DFT results

[r2SCAN+D3(BJ)-ATM] Ga4Ca3Si2 [C2/m]: density of states within about 0.2 eV of the Fermi energy = 0.267 states/eV per atom
[SOGGA] MoTi2Ge2 [P4/mbm]: density of states within about 0.2 eV of the Fermi energy = 0.395 states/eV per atom
[vdW-DF] Ag3Sc2Mg2(0001) surface [R-3m], 14.2 Å film: density of states within about 0.2 eV of the Fermi energy = 0.705 states/eV per atom
[v2-sregTM] Ir2MnHf(110) surface [Fm-3m], 6.7 Å film: density of states within about 0.2 eV of the Fermi energy = 0.730 states/eV per atom, degree of spin polarisation around E_F = 24.26 %, largest on-site spin moment = 3.980 Bohr magnetons
[rVV10] RuCuBr6 [C2/m], freestanding sheet, 2 layers: density of states within about 0.2 eV of the Fermi energy = 0.422 states/eV per atom, degree of spin polarisation around E_F = -30.59 %, largest on-site spin moment = 1.228 Bohr magnetons
[r2SCAN+D3(BJ)+SOC] W2TaZrC4(010) surface [P2_1/m], 7.8 Å film: density of states within about 0.2 eV of the Fermi energy = 0.387 states/eV per atom
[LDA] ScY4S4(101) surface [I4/m], 9.1 Å film: density of states within about 0.2 eV of the Fermi energy = 0.734 states/eV per atom
[r2SCAN+SOC] TlHg2WF6(010) surface [Immm], 7.8 Å film: density of states within about 0.2 eV of the Fermi energy = 1.054 states/eV per atom
[vdW-DF-cx] NiCo2Ta(100) surface [I-4m2], 3.6 Å film: density of states within about 0.2 eV of the Fermi energy = 1.277 states/eV per atom, degree of spin polarisation around E_F = -4.85 %, largest on-site spin moment = 0.483 Bohr magnetons
[vdW-DF-cx] AgCuNiSn [Ama2], (010) surface, 8.9 Å film (remark: doubtful): density of states within about 0.2 eV of the Fermi energy = 0.519 states/eV per atom
[PBEsol] Zn2SrAs2, thin film exposing the (100) face, about 8 Å thick (on the ordered crystal's own axes), with Sb for the outermost As: density of states within about 0.2 eV of the Fermi energy = 0.355 states/eV per atom
[HSE06] ZrPdSn [Pnma], (010) surface, 9.0 Å film: density of states within about 0.2 eV of the Fermi energy = 0.570 states/eV per atom
[r²SCAN] Sc2NiIn [P4/mmm], (110) surface, 9.0 Å film: density of states within about 0.2 eV of the Fermi energy = 0.573 states/eV per atom
[HSE06] AlGa2Hf2 [Fdd2]: density of states within about 0.2 eV of the Fermi energy = 0.405 states/eV per atom
[PBEsol] TaNiB [Cmcm], (001) surface, 6.1 Å film (remark: doubtful): density of states within about 0.2 eV of the Fermi energy = 0.767 states/eV per atom
[optB88-vdW] Sn4Cu2Au(10-11) surface [R-3m], 11.2 Å film: density of states within about 0.2 eV of the Fermi energy = 0.448 states/eV per atom
[r²SCAN] Ga4Co5Mn(110) surface [P4/mmm], 6.0 Å film (remark: doubtful: the cell isn't fully relaxed): density of states within about 0.2 eV of the Fermi energy = 0.512 states/eV per atom, degree of spin polarisation around E_F = -15.81 %, largest on-site spin moment = 3.685 Bohr magnetons
[HISS] NiPdCo4(010) surface [Amm2], 7.6 Å film: density of states within about 0.2 eV of the Fermi energy = 0.186 states/eV per atom, degree of spin polarisation around E_F = 21.88 %, largest on-site spin moment = 2.213 Bohr magnetons
[r²SCAN] PdNb2(100) surface [Fmmm], 3.6 Å film: density of states within about 0.2 eV of the Fermi energy = 1.167 states/eV per atom
[HSE06] Sn2AuLa5(100) surface [Pbam], 12.1 Å film: density of states within about 0.2 eV of the Fermi energy = 0.603 states/eV per atom
[PBEsol] CoIrGe2 [P4/mmm]: density of states within about 0.2 eV of the Fermi energy = 0.741 states/eV per atom, avg. Fermi velocity v_F = 4.132 10⁵ m/s, degree of spin polarisation around E_F = -15.22 %, modulus of rigidity (Hill average) = 41.52 GPa, isotropic Young's modulus in the Voigt–Reuss–Hill (VRH) scheme = 116.4 GPa, C11 = 275.1 GPa
[HSE12s] La2Mg(100) surface [Cmcm], 3.8 Å film (remark: doubtful): density of states within about 0.2 eV of the Fermi energy = 1.194 states/eV per atom
[HSE06] Hf8C2N3 [C2/m], (110) surface, 11.0 Å film: density of states within about 0.2 eV of the Fermi energy = 0.457 states/eV per atom
[HSE06] Mn3N2, thin film exposing the (101) face, about 11 Å thick, with Co for the outermost Mn: density of states within about 0.2 eV of the Fermi energy = 0.215 states/eV per atom, degree of spin polarisation around E_F = 7.66 %, largest on-site spin moment = 3.273 Bohr magnetons